DFT results

Calculations on SrCdSiS4 [Ama2, #40] with at 0 K, r2SCAN+rVV10 yield a largest clamped electro-optic coefficient of 2.04 pm/V, a n³r^S in the optimum orientation of 21.6 pm/V and a highest ratio of constant-strain n³r to relative permittivity along the field of 2.41 pm/V.
Calculations on K3WOHS4 [Pmn2_1, #31] with at 0 K, r2SCAN+rVV10 yield a largest clamped electro-optic coefficient of 1.75 pm/V, a n³r^S in the optimum orientation of 11.5 pm/V and a highest ratio of constant-strain n³r to relative permittivity along the field of 1.98 pm/V.
Calculations on layered perovskite Ca3Ti2O7 with at 0 K, r2SCAN+rVV10 yield a largest clamped electro-optic coefficient of 24.27 pm/V, a n³r^S in the optimum orientation of 266.9 pm/V and a highest ratio of constant-strain n³r to relative permittivity along the field of 3.42 pm/V.
With at 0 K, r2SCAN+rVV10, we obtain for HgAl2Te4 [P-42m, #111] a largest clamped electro-optic coefficient of 10.18 pm/V, a largest n³r at constant strain of 250.7 pm/V and a constant-strain n³r normalised by the permittivity along the field for the most favourable direction of 18.39 pm/V.
With at 0 K, the Pockels tensor, we obtain for double perovskite Cs2NaBiF6 a largest clamped electro-optic coefficient of 0.00 pm/V, a highest ratio of constant-strain n³r to relative permittivity along the field of 0.00 pm/V and a n³r^S in the optimum orientation of 0.0 pm/V.
With at 0 K, r2SCAN+rVV10, we obtain for K2AgNbO4 [Amm2, #38] a largest clamped electro-optic coefficient of 61.66 pm/V, a largest n³r at constant strain of 541.0 pm/V and a constant-strain n³r normalised by the permittivity along the field for the most favourable direction of 11.24 pm/V.
With at 0 K, the Pockels tensor, we obtain for TlZnF3 [Pm-3m] a largest clamped electro-optic coefficient of 0.00 pm/V, a constant-strain n³r normalised by the permittivity along the field for the most favourable direction of 0.00 pm/V and a largest n³r at constant strain of 0.00 pm/V.
Calculations on wurtz-kesterite Li2ZnGeSe4 with at 0 K, r2SCAN+rVV10 yield a largest clamped electro-optic coefficient of 3.23 pm/V, a n³r^S in the optimum orientation of 41.5 pm/V and a highest ratio of constant-strain n³r to relative permittivity along the field of 5.16 pm/V.
Calculations on VO2F [Pc, #7] with at 0 K, r2SCAN yield a largest clamped electro-optic coefficient of 81.96 pm/V, a n³r^S in the optimum orientation of 1009.5 pm/V and a highest ratio of constant-strain n³r to relative permittivity along the field of 44.54 pm/V.
With at 0 K, the Pockels tensor, we obtain for CsOH [Pnma, #62] a largest clamped electro-optic coefficient of 0.00 pm/V, a constant-strain n³r normalised by the permittivity along the field for the most favourable direction of 0.00 pm/V and a largest n³r at constant strain of 0.00 pm/V.
Calculations on NaTiVO5 [Cc, #9] with at 0 K, r2SCAN yield a largest clamped electro-optic coefficient of 35.17 pm/V, a largest n³r at constant strain of 363.8 pm/V and a constant-strain n³r normalised by the permittivity along the field for the most favourable direction of 14.98 pm/V.
With at 0 K, PBEsol, we obtain for Ca3La(BO3)3 [Amm2, #38] a largest clamped electro-optic coefficient of 3.45 pm/V, a largest n³r at constant strain of 19.2 pm/V and a highest ratio of constant-strain n³r to relative permittivity along the field of 1.20 pm/V.
With at 0 K, r2SCAN, we obtain for KLaNb4O12 [Amm2, #38] a largest clamped electro-optic coefficient of 77.56 pm/V, a n³r^S in the optimum orientation of 924.7 pm/V and a highest ratio of constant-strain n³r to relative permittivity along the field of 11.43 pm/V.
With at 0 K, r2SCAN, we obtain for ScGaO3 [R3c] a largest clamped electro-optic coefficient of 2.40 pm/V, a n³r^S in the optimum orientation of 20.2 pm/V and a highest ratio of constant-strain n³r to relative permittivity along the field of 1.04 pm/V.
Calculations on Zn3AsBr3 [Pm, #6] with at 0 K, r2SCAN+rVV10 yield a largest clamped electro-optic coefficient of 5.06 pm/V, a n³r^S in the optimum orientation of 52.4 pm/V and a highest ratio of constant-strain n³r to relative permittivity along the field of 7.01 pm/V.
Calculations on Li7NbO4F4 [Fmm2, #42] with at 0 K, r2SCAN yield a largest clamped electro-optic coefficient of 32.75 pm/V, a n³r^S in the optimum orientation of 186.5 pm/V and a highest ratio of constant-strain n³r to relative permittivity along the field of 6.36 pm/V.